Computed values

formula & symmetry & functional & effective mass of electrons [m₀] \\
\hline
CsKSiF$_6$ & No. 149 & r2SCAN & 0.63 \\
olivine-type Ca$_2$SiSe$_4$ & - & r2SCAN+rVV10 & 0.92 \\
strontium tantalum oxide (Sr$_4$Ta$_2$O$_9$) & No. 14 & r2SCAN & 1.10 \\
Rb2YScTe4 & P2/m & r2SCAN+rVV10 & 0.70 \\
C$_{17}$H$_{15}$BrO$_3$S & No. 2 & r2SCAN+rVV10 & 8.90 \\
rubidium silver chromium oxide (Rb$_3$AgCr$_2$O$_8$) & No. 164 & r2SCAN & 9.60 \\
barium yttrium oxide (BaY$_2$O$_4$) & No. 63 & r2SCAN & 0.62 \\
zirconium niobium oxide (ZrNbO$_4$) & No. 65 & r2SCAN & 1.00 \\
AgSnO(PO₄) & C2/c & r2SCAN & 0.41 \\
HoI$_2$Br & No. 12 & r2SCAN+rVV10 & 1.10 \\
sodium aluminum molybdenum oxide (NaAlMo$_2$O$_8$) & No. 15 & r2SCAN & 4.30 \\
cesium niobium chloride (Cs$_3$Nb$_2$Cl$_9$) & No. 194 & r2SCAN+rVV10 & 32.00 \\
calcium thorium plutonium arsenide (Ca$_3$Th$_2$PuAs$_6$) & No. 12 & r2SCAN+rVV10 & 7.80 \\
NaAsTeO$_5$ & No. 2 & r2SCAN & 1.10 \\
sodium yttrium tin chloride (NaYSn$_2$Cl$_8$) & No. 10 & r2SCAN+rVV10 & 0.86 \\
VP$_3$O$_9$ & No. 19 & r2SCAN+U & 38.00 \\
Mg$_2$P$_2$Se$_6$ & No. 12 & r2SCAN+rVV10 & 0.61 \\
Y$_2$(SO$_4$)$_3$ & No. 167 & r2SCAN & 6.00 \\
zinc manganese indium fluoride (ZnMnIn$_2$F$_6$) & No. 225 & r2SCAN+U & 0.49 \\
Fr$_2$NaAsBr$_6$ & No. 225 & r2SCAN+rVV10 & 0.44 \\
zinc indium fluoride (ZnInF$_5$) & No. 15 & r2SCAN & 0.46 \\
thallium silver niobium sulfide (Tl$_2$AgNbS$_4$) & No. 70 & r2SCAN+rVV10 & 1.10 \\
C14H16FN5O3 & P-1 & r2SCAN+rVV10 & 4.00 \\
Li4BiNiO6 & C2 & r2SCAN+U & 4.40 \\
Fr$_5$HBr$_4$ & No. 139 & r2SCAN+rVV10 & 0.52 \\
trigonal Mg$_3$Sb$_2$ & - & r2SCAN+rVV10 & 0.26 \\
PdSe$_8$Cl$_2$ & No. 61 & r2SCAN+rVV10 & 1.30 \\
Rb₃Dy₃US₈ & R-3m & r2SCAN+rVV10 & 4.70 \\
FrSH & I4/m & r2SCAN+rVV10 & 0.31 \\
titanium chloride (TiCl$_3$) & No. 144 & r2SCAN+U+rVV10 & 14.00 \\
KPtIO$_6$ & No. 149 & r2SCAN & 2.70 \\
strontium magnesium rhenium oxide (Sr$_4$MgRe$_2$O$_{12}$) & No. 166 & r2SCAN & 1.70 \\